Calculated properties

HSE06 predicts that tetragonal perovskite strontium stannate (+3% biaxial strain parallel to (001), zero out-of-plane strain) (remark: doubtful) has a hole effective mass (harmonic mean over directions) of 1.639 m₀.

HSE06 gives β-germanium(IV) nitride (strained +1.2% in shear between [1-100] and [11-20]) an electron effective mass of 0.27 m₀.

r2SCAN-L predicts that SnSc4AsTe2 (P2/m, no. 10) has a DOS near EF (about ±0.2 eV) of 0.381 states/eV per atom.

HSE06 predicts that Pb2Cd2S3Se (P4/mmm) has a DOS near EF (about ±0.2 eV) of 0.064 states/eV per atom.

SOGGA11 predicts that ZnIrBa2Se6 (Fm-3m, no. 225) has an E_f of -0.63 eV atom⁻¹.

HSE06 gives BiMgKI6 (P312, no. 149) ((0001) in-plane biaxial strain of +0.5%) a lattice constant a of 7.782 Å, a lattice parameter c of 7.804 Å, a theoretical density of 4.194 g cm⁻³, a ⟨dNN⟩ of 3.026 Å, a shortest Mg–neighbor distance in the first coordination shell of 2.935 Å and a longest Mg bond length in the first coordination shell of 2.935 Å.

MACE-MPA-0+D3(BJ) (machine-learned potential) gives Al2MgSe2S2 (C2, no. 5) an E_f of -1.11 eV atom⁻¹.

PBEsol predicts that Mn2PtPdNi2 (P4/mmm) has an average volume per atom of 12.9 Å³ per atom.

PET-OMAD-S+D3(BJ) (machine-learned potential) gives Mg3PN3 (P6_3/mmc, no. 194) (P = 4.5 GPa) an average volume per atom of 12.3 Å³ per atom.

PBEsol predicts that Al6CoGe2 (P-6, no. 174) (-4.5% strain applied along the [11-20] axis) has an average volume per atom of 16.1 Å³ per atom.

MACE-MPA-0 (machine-learned potential) gives CrTi2HfN4 (R3m) an elastic tensor component C44 of 146.6 GPa, a Hill-averaged Poisson ratio of 0.279, a polycrystalline longitudinal sound velocity of 7.221 km/s, an aggregate shear-wave velocity VS of 3.996 km/s and a ΘD (elastic) of 618.0 K.

rSCAN predicts that AlMn4Ti (F-43m, no. 216) ((111) in-plane biaxial strain of -3%) has a DOS near EF (about ±0.2 eV) of 1.122 states/eV per atom, an elastic strain energy of 24.92 meV per atom and an average in-plane stress (σxx + σyy)/2 (tensile > 0) of -11.50 GPa.

r²SCAN predicts that Ag3P11 (Cm, no. 8) (+2% biaxial strain parallel to (100), zero out-of-plane strain) has a ⟨dNN⟩ of 2.271 Å and a shortest P–neighbor distance in the first coordination shell of 2.189 Å.

r²SCAN gives Sc2CaSiO6 (Cc, no. 9) an average volume per atom of 12.5 Å³ per atom.

r²SCAN predicts that TiCsS2 (R3m, no. 160) has an elastic tensor component C33 of 124.8 GPa, an elastic tensor component C44 of 29.56 GPa, a largest local magnetic moment (spin contribution) of 0.843 Bohr magnetons, a Hill-averaged Poisson ratio of 0.223, a polycrystalline longitudinal sound velocity of 4.529 km/s and an aggregate shear-wave velocity VS of 2.704 km/s.

PBEsol predicts that LiSc2Mg2 (I4/mmm, no. 139) has an elastic tensor component C33 of 55.56 GPa, an elastic tensor component C44 of 45.75 GPa, a Hill-averaged Poisson ratio of 0.257, a polycrystalline longitudinal sound velocity of 5.891 km/s, an aggregate shear-wave velocity VS of 3.369 km/s and a ΘD (elastic) of 399.5 K.